First-principles data

monoclinic zinc ultraphosphate (space group #14)
functional: r2SCAN meta-GGA
conduction-band effective mass: 0.53 m₀